r2SCAN+rVV10 predicts that a surface Al atom (bonded to 5 O, and to F of the adsorbate; 2.0 Å below the adsorbate-free surface's top heavy atom) beside intact adsorbed SiMe3F on amorphous Al2O3 with 7.2 OH per nm² (coverage 0.90 per nm²) (remark: one small patch, and a learned potential made the glass; the surface is metastable, as it has a lower form) has a shortest bond length Al-O of 1.82 Å, a longest bond length Al-O of 2.04 Å and a bond length Al-F (to the adsorbate) of 1.98 Å.